DFT results

We ran r²SCAN on hexagonal Re$_{3}$Fe [P6$_{3}$/mmc, no. 194] and found that its heat of formation is 0.07 eV atom⁻¹.

When tetragonal Re$_{4}$CoSi [I422, no. 97] is calculated with r²SCAN, the heat of formation is -0.11 eV atom⁻¹.